Simulation summary

Ba2NaO6Ru (110) [Fm-3m], 8.7 Å thick film by HSE06 -> ionisation energy 5.83 eV
Ba2HfOS3 (010) [Immm], 5.0 Å thick film by PBEsol -> ionisation energy 4.71 eV
BrHIn (001) [C2/m], 8.9 Å thick film by PBEsol -> ionisation energy 5.31 eV
AgLaSeTe (11-20) [R-3m], 4.7 Å thick film by LDA -> ionisation energy 5.19 eV
O3SrTc (100) [C2/m], 6.1 Å thick film by HSE06 -> ionisation energy 3.89 eV
B-ditantalum pentoxide (001), 5.4 Å thick film by SG4 -> ionisation energy 7.34 eV
CdCu2S2SiTe2 (110) [Fmm2], 5.8 Å thick film by HSE06 -> ionisation energy 6.29 eV
N3WY (010) [C2/m], 5.3 Å thick film by r2SCAN -> ionisation energy 5.13 eV
K2HgGeSe4 [I-42m], (100) surface, 15.9 Å film by HISS -> ionisation energy 6.38 eV
thallium hexafluorogermanate (11-20) [P-3m1], 11.6 Å thick film by PBEsol -> ionisation energy 7.74 eV
GeSn (0001) [P63/mmc], H-terminated 21.2 Å slab by HSE06 -> ionisation energy 4.63 eV
GeTe4Zn2 (101) [I-42m], 10.6 Å thick film by PBEsol -> ionisation energy 5.13 eV
BiCuYb (10-10) [P63mc], 4.0 Å thick film by v2-sregTM (remark: 4f levels left out) -> ionisation energy 3.84 eV
BiSb5Se6Te3 [Cm], 2D sheet, number of layers: 1 by LDA -> ionisation energy 5.58 eV
GaInPSb (010) [Cm], 6.3 Å thick film by PBEsol -> ionisation energy 4.96 eV
AlGa2P3 (100) [C2], 11.6 Å thick film by HSE06@PBE -> ionisation energy 5.89 eV
CoLaN3 (100) [P-1], 4.0 Å thick film by BLYP -> ionisation energy 2.56 eV
Zn2PAt [I-42d], (110) surface, 4.2 Å film by mBEEF -> ionisation energy 6.08 eV
Sr5Se4Te [I4/m], (100) surface, 9.9 Å film by HSE06 -> ionisation energy 4.93 eV
Pb6S5Te (010) [C2/m], 12.8 Å thick film by AM05 -> ionisation energy 4.39 eV
Se2TeZn3 (100) [I-4m2], 4.1 Å thick film by LDA -> ionisation energy 5.55 eV
Ba2MnO4 (001) [I4/mmm], 13.1 Å thick film by HSE06 (remark: not the ground state) -> ionisation energy 3.80 eV
AsIn5Sb4 (010) [Cm], 4.6 Å thick film by HSE06 -> ionisation energy 5.22 eV
GaNO2Zn2 (100) [Cmc21], 9.6 Å thick film by LDA -> ionisation energy 5.91 eV